First-principles data

Calculations on orthorhombic YMg4Ir (Pmma) with r2SCAN yield a volume of 22.1 Å³ per atom.
Calculations on rhombohedral Cs6PdBi2 (R-3m) with r²SCAN+rVV10 yield a volume of 46.2 Å³ per atom.
With r²SCAN+rVV10, we obtain for K4HfS4 (P-1) a volume of 31.5 Å³ per atom.
With r²SCAN+rVV10, we obtain for orthorhombic CsBBr3 (Pnnm) a volume of 30.3 Å³ per atom.
Calculations on rhombohedral ordered Cs0.5K0.5I (R-3m) with r²SCAN+rVV10 yield a volume of 49.3 Å³ per atom.
With r²SCAN+rVV10, we obtain for Cs2GaAlSe4 (C2) a volume of 33.3 Å³ per atom.
Calculations on triclinic C12H18FeO6Sn (P-1) with r²SCAN+rVV10 yield a volume of 10.2 Å³ per atom.
Calculations on orthorhombic Na3Sr7Pt2 (Cmmm) with r2SCAN yield a volume of 44.4 Å³ per atom.
Calculations on tetragonal BaRuPF (P4/nmm) with r2SCAN yield a volume of 19.5 Å³ per atom.
Calculations on Ag2Pd2RhO6 (C2/m) with r2SCAN yield a volume of 14.0 Å³ per atom.
With r2SCAN, we obtain for cubic Ir7Zn (Fm-3m) a volume of 14.1 Å³ per atom.
Calculations on orthorhombic YZrZn (Cmcm) with r2SCAN yield a volume of 22.7 Å³ per atom.
Calculations on Pd2PtAu3 (P-1) with r2SCAN yield a volume of 16.2 Å³ per atom.
With r2SCAN, we obtain for V3Mo2Ru (P4/mmm) a volume of 14.0 Å³ per atom.
With r2SCAN, we obtain for hexagonal Zr3CoAl3Si2 (P-62m) a volume of 16.4 Å³ per atom.
Calculations on La6CoAg2N (P21/c) with r2SCAN yield a volume of 27.8 Å³ per atom.